At the DFT-PBEsol level, a Ti_Ta (q = 0) center in Ti₅TaSb₂ [P4̄m2] (32-atom supercell) shows an electronic DOS in a window of about ±0.4 eV centered on the Fermi energy of 1.393 states/eV per atom.
According to DFT-PBEsol, a V_Nb (q = 0) center (site 1 of 8) in Nb₄AsP₃ [Cm] (32-atom supercell) has an electronic DOS in a window of about ±0.4 eV centered on the Fermi energy of 0.481 states/eV per atom.
According to N12, a F_N center in HfZr₂N [R3̄m] (1 out of 7) has an electronic DOS in a window of about ±0.4 eV centered on the Fermi energy of 0.950 states/eV per atom.
At the DFT-r2SCAN level, a Cu_Pd center in MgHfPd₂ [P6₃/mmc] (1 out of 16) shows an electronic DOS in a window of about ±0.4 eV centered on the Fermi energy of 0.566 states/eV per atom.
According to MS-PBEl, Mn3Cr5Co4Ge4 [P-43m] (remark: doubtful) has an electronic DOS in a window of about ±0.4 eV centered on the Fermi energy of 0.339 states/eV per atom, a spin polarization P close to the Fermi level of 93.22 % and a maximum atom-resolved spin moment of 3.131 μ_B.
At the SG4 level, a Se_S (q = 0) center (site 4 of 6) in TaMoS₃Se [P3m1] (36-atom supercell) shows an electronic DOS in a window of about ±0.4 eV centered on the Fermi energy of 0.361 states/eV per atom.
At the DFT-PBEsol level, Sc substituting for Zr in ZrPtGa [P-62c] (1 in 12) shows an electronic DOS in a window of about ±0.4 eV centered on the Fermi energy of 0.413 states/eV per atom.
According to DFT-PBEsol, a V_O (q = 0) center (next to 3 Co and 1 Ti) in Co₂TiO₄ [Imma] (28-atom supercell) (remark: not the ground state; doubtful: the moment doesn't fit the electron count, so bands are partly filled on this k-mesh) has an electronic DOS in a window of about ±0.4 eV centered on the Fermi energy of 0.717 states/eV per atom, a spin polarization P close to the Fermi level of -63.41 %, a M_tot per cell of 21.83 μ_B and a maximum atom-resolved spin moment of 2.410 μ_B.
At the DFT-r2SCAN level, Y₂Cu₄AlGe₃ [P4̄m2] shows an electronic DOS in a window of about ±0.4 eV centered on the Fermi energy of 0.306 states/eV per atom.
According to BEEF-vdW, Mn₄RhAu₃Sb₄ [P4̄3m] has an electronic DOS in a window of about ±0.4 eV centered on the Fermi energy of 0.252 states/eV per atom, a maximum atom-resolved spin moment of 4.142 μ_B, a magnetocrystalline anisotropy energy (positive for an easy axis) of 0.000 meV/atom, an E_MCA/V (easy axis positive) of 0.000 MJ/m³, an element-resolved orbital moment for the most magnetic element of 0.025 μ_B and a mixing enthalpy with respect to F4̄3m MnRhSb and F4̄3m MnAuSb of -47.12 meV/atom.
At the DFT-PBEsol level, a neutral Ge vacancy (site 2 of 4) in CoNi7Ge4 [Pm] (24-atom cell) shows an electronic DOS in a window of about ±0.4 eV centered on the Fermi energy of 0.737 states/eV per atom.
At the r2SCAN+D3(BJ) level, a Hᵢ (q = 0) center in Y₁₀Sn₃As₃ [P6̄2m] (32-atom supercell) shows an electronic DOS in a window of about ±0.4 eV centered on the Fermi energy of 0.631 states/eV per atom.
At the OFR2 level, K₂RhF₆ [P3̄m1] shows an electronic DOS in a window of about ±0.4 eV centered on the Fermi energy of 0.529 states/eV per atom, a spin polarization P close to the Fermi level of -61.27 % and a maximum atom-resolved spin moment of 0.670 μ_B.
According to rev-vdW-DF2, MnFeSi [P6̄2m] has an electronic DOS in a window of about ±0.4 eV centered on the Fermi energy of 0.844 states/eV per atom, a spin polarization P close to the Fermi level of 8.73 % and a maximum atom-resolved spin moment of 2.751 μ_B.
At the DFT-PBEsol level, Al₅P₄Sb [C2/m] shows an electronic DOS in a window of about ±0.4 eV centered on the Fermi energy of 0.255 states/eV per atom.
According to r2SCAN+SOC, a S_N center in Zr₆NO [R3̄] (1 out of 4) has an electronic DOS in a window of about ±0.4 eV centered on the Fermi energy of 0.585 states/eV per atom.
According to DFT-PBEsol, a Nᵢ (q = 0) center in HfZr₅C₅ [P1̄] (33-atom supercell) has an electronic DOS in a window of about ±0.4 eV centered on the Fermi energy of 0.257 states/eV per atom.
According to r2SCAN+SOC, a neutral Ta interstitial in TaPt2SSe5 [P3m1] (36-atom cell) has an electronic DOS in a window of about ±0.4 eV centered on the Fermi energy of 0.357 states/eV per atom.
According to DFT-HSE06, an Ag_Cu center in PuCu₂Si₂ [I4/mmm] (1 out of 10) (remark: not the ground state) has an electronic DOS in a window of about ±0.4 eV centered on the Fermi energy of 0.205 states/eV per atom, a spin polarization P close to the Fermi level of 4.36 %, a M_tot per cell of 25.03 μ_B and a maximum atom-resolved spin moment of 4.745 μ_B.
According to DFT-r2SCAN, Sc2Ti2Ni8AlGa3 [Cm] has an electronic DOS in a window of about ±0.4 eV centered on the Fermi energy of 0.659 states/eV per atom and a mixing enthalpy with respect to P6̄m2 ScTiNi₄Al₂ and P6̄m2 ScTiNi₄Ga₂ of -0.413 meV/atom.
According to MS-B86bl, Cd₄SnSTe₂Se₂ [C2/m] has an electronic DOS in a window of about ±0.4 eV centered on the Fermi energy of 0.139 states/eV per atom.
According to DFT-HSE06, a La_Pu center in fluorite-type PuH₂ (1 out of 8) (remark: not the ground state) has an electronic DOS in a window of about ±0.4 eV centered on the Fermi energy of 0.210 states/eV per atom, a spin polarization P close to the Fermi level of 5.14 %, a M_tot per cell of 36.89 μ_B and a maximum atom-resolved spin moment of 4.508 μ_B.
At the DFT-HSE06 level, an Al_Sn center in a sheet of NbSn₂S₆ (1 out of 8) shows an electronic DOS in a window of about ±0.4 eV centered on the Fermi energy of 0.181 states/eV per atom.
At the OFR2 level, a Sb_Ni center in L12 Ni₃Ge (16.7% Sb doping) shows an electronic DOS in a window of about ±0.4 eV centered on the Fermi energy of 0.617 states/eV per atom.